Formula & Space group & System & Method & Remark & Result \\
\hline
SrRu2O6 & P-31m, no. 162 & (10-10) biaxial strain, ε_∥ = +1.6%, ε_⊥ = 0 & HISS & doubtful: the cells may differ in a second way, such as a distortion that only some of them made, so their differences needn't come from the stated change & ΔE vs. the undeformed cell -49.66 meV/atom; average in-plane stress (σ_xx + σ_yy)/2 (tensile > 0) 1.695 GPa \\
MgZrZn & P4/nmm, no. 129 & under biaxial strain of +2.4% in the (001) plane & DFT (PBEsol) & doubtful & ΔE vs. the undeformed cell 6.673 meV/atom \\